A Zn atom (bonded to 4 O; 2.76 Å from the defect) at interstitial H (charge -1; as H on metal; nearest metals In at 2.0 Å, In at 2.0 Å, Zn at 2.8 Å, In at 2.9 Å and In at 3.8 Å) in a-InZnO (In:Zn = 1:1) was studied in LAK on r²SCAN geometries (remark: such values missed their lab check; a learned potential made the glass; usually not the lowest form at this charge), where its ⁶⁷Zn C_Q equals -20.5 MHz.